Computed values

Si, (S$_\text{Si}$ + B$_\text{Si}$) complex, most stable configuration of each charge state by HSE06 => defect level E(+1/0) − E$_{v}$, hydrostatic strain with ΔV/V₀ = -1.5% 0.824 eV, defect level E(+1/0) − E$_{v}$, hydrostatic strain with ΔV/V₀ = +1.5% 0.846 eV, defect level (+1/0) above E$_{v}$ with -2% biaxial strain in the (001) plane, in the energetically preferred orientation 0.708 eV, defect level (+1/0) above E$_{v}$ with +2% biaxial strain in the (001) plane, in the energetically preferred orientation 0.673 eV, thermodynamic transition level (+1/0) relative to the valence band maximum, uniaxial stress along [110] giving -1% strain, energetically preferred orientation 0.747 eV, thermodynamic transition level (+1/0) relative to the valence band maximum, uniaxial stress along [110] giving +1% strain, energetically preferred orientation 0.790 eV
baddeleyite (ZrO$_{2}$), (Nb$_\text{Zr}$ + La$_\text{Zr}$) complex, most stable configuration of each charge state by HSE06 (remark: the pair may not be bound; the supercell may bias an open shell's anisotropy; not checked against measurements) => defect level E(-1/-2) − E$_{v}$, hydrostatic strain with ΔV/V₀ = -1.5% 4.751 eV, defect level E(-1/-2) − E$_{v}$, hydrostatic strain with ΔV/V₀ = +1.5% 4.605 eV, ε(-1/-2) − E$_{VBM}$ at +2% biaxial (001) strain 4.506 eV, defect level E(-1/-2) − E$_{v}$, uniaxially stressed along [100] to -1% strain 4.724 eV, defect level E(-1/-2) − E$_{v}$, uniaxially stressed along [100] to +1% strain 4.615 eV
4H-SiC (space group P6$_{3}$mc, hexagonal), (N$_\text{C}$ + C$_\text{Si}$) complex, most stable configuration of each charge state by HSE06 (remark: not checked against measurements) => defect level E(0/-1) − E$_{v}$, hydrostatic strain with ΔV/V₀ = -1.5% 2.807 eV, defect level E(0/-1) − E$_{v}$, hydrostatic strain with ΔV/V₀ = +1.5% 2.789 eV, ε(0/-1) − E$_{VBM}$ at -2% biaxial (001) strain 2.732 eV, ε(0/-1) − E$_{VBM}$ at +2% biaxial (001) strain 2.667 eV, thermodynamic transition level (0/-1) relative to the valence band maximum, uniaxial stress along [100] giving -1% strain, energetically preferred orientation 2.725 eV, thermodynamic transition level (0/-1) relative to the valence band maximum, uniaxial stress along [100] giving +1% strain, energetically preferred orientation 2.750 eV
AlN, (Ge$_\text{Al}$ + Ca$_\text{Al}$) complex, most stable configuration of each charge state by HSE06 (remark: not checked against measurements) => defect level E(+1/0) − E$_{v}$, hydrostatic strain with ΔV/V₀ = -1.5% 0.687 eV, defect level E(+1/0) − E$_{v}$, hydrostatic strain with ΔV/V₀ = +1.5% 0.679 eV, ε(+1/0) − E$_{VBM}$ at -2% biaxial (001) strain 0.891 eV, ε(+1/0) − E$_{VBM}$ at +2% biaxial (001) strain 0.472 eV, thermodynamic transition level (+1/0) relative to the valence band maximum, uniaxial stress along [100] giving -1% strain, energetically preferred orientation 0.726 eV, thermodynamic transition level (+1/0) relative to the valence band maximum, uniaxial stress along [100] giving +1% strain, energetically preferred orientation 0.644 eV
monoclinic Ga$_{2}$O$_{3}$, (S$_\text{O}$ + Fe$_\text{Ga}$) complex, most stable configuration of each charge state by HSE06 (remark: the supercell may bias an open shell's anisotropy; not checked against measurements) => defect level E(0/-1) − E$_{v}$, hydrostatic strain with ΔV/V₀ = -1.5% 3.618 eV, defect level E(0/-1) − E$_{v}$, hydrostatic strain with ΔV/V₀ = +1.5% 3.520 eV, ε(0/-1) − E$_{VBM}$ at -2% biaxial (001) strain 3.651 eV, ε(0/-1) − E$_{VBM}$ at +2% biaxial (001) strain 3.363 eV, defect level E(0/-1) − E$_{v}$, uniaxially stressed along [100] to -1% strain 3.574 eV, defect level E(0/-1) − E$_{v}$, uniaxially stressed along [100] to +1% strain 3.562 eV
diamond-cubic Ge (space group Fd-3m), Pd on Ge's site, in its lowest form at each charge by HSE06 (remark: the spin is unsure) => defect level E(+1/0) − E$_{v}$, hydrostatic strain with ΔV/V₀ = -1.5% 0.064 eV, defect level E(+1/0) − E$_{v}$, hydrostatic strain with ΔV/V₀ = +1.5% 0.082 eV, thermodynamic transition level (+1/0) relative to the valence band maximum, uniaxial stress along [110] giving +1% strain, energetically preferred orientation 0.028 eV
alpha-quartz SiO2 (space group P3221), N on O's site next to S on O's site, in its lowest form at each charge by HSE06 (remark: the supercell may bias an open shell's anisotropy; its two charges lie on unlike sites or axes; not checked against measurements) => defect level E(+1/0) − E$_{v}$, hydrostatic strain with ΔV/V₀ = -1.5% 3.050 eV, defect level E(+1/0) − E$_{v}$, hydrostatic strain with ΔV/V₀ = +1.5% 2.849 eV, ε(+1/0) − E$_{VBM}$ at -2% biaxial (001) strain 3.296 eV, ε(+1/0) − E$_{VBM}$ at +2% biaxial (001) strain 2.546 eV, thermodynamic transition level (+1/0) relative to the valence band maximum, uniaxial stress along [100] giving -1% strain, energetically preferred orientation 3.061 eV, thermodynamic transition level (+1/0) relative to the valence band maximum, uniaxial stress along [100] giving +1% strain, energetically preferred orientation 2.883 eV
GaN, (H$_\text{i}$ + Mn$_\text{Ga}$) complex, most stable configuration of each charge state by HSE06 (remark: not checked against measurements) => defect level E(+1/0) − E$_{v}$, hydrostatic strain with ΔV/V₀ = -1.5% 1.153 eV, defect level E(+1/0) − E$_{v}$, hydrostatic strain with ΔV/V₀ = +1.5% 1.081 eV, ε(+1/0) − E$_{VBM}$ at -2% biaxial (001) strain 1.200 eV, ε(+1/0) − E$_{VBM}$ at +2% biaxial (001) strain 0.890 eV, thermodynamic transition level (+1/0) relative to the valence band maximum, uniaxial stress along [100] giving -1% strain, energetically preferred orientation 1.122 eV, thermodynamic transition level (+1/0) relative to the valence band maximum, uniaxial stress along [100] giving +1% strain, energetically preferred orientation 1.110 eV